Calculated properties

ordered BaIn2.5Ga1.5 [P-4m2, no. 115], neutral V_Ga (4-fold site), supercell of 30 atoms; r2SCAN meta-GGA; average outward displacement of the defect's nearest neighbors: 0.206 Å; greatest distance moved by any host atom: 0.248 Å
intermetallic Co2Pt2NiAl, (110)-oriented film, thickness of about 8 Å, with substitution of the outermost Al by B; r2SCAN meta-GGA; calculated E_g: 0.00 eV
ordered BaScAuTe2.5Se0.5 [Pm, no. 6]; r2SCAN meta-GGA (remark: doubtful: the gap is so narrow that the bands may be inverted); reciprocal of the direction-averaged inverse hole effective mass: 0.339 mₑ
CaYAuSn [F-43m], Zr substituting for Ca, 25% Zr; SCAN+rVV10; electronic density of states near the Fermi level (within about 0.4 eV): 0.548 states/eV per atom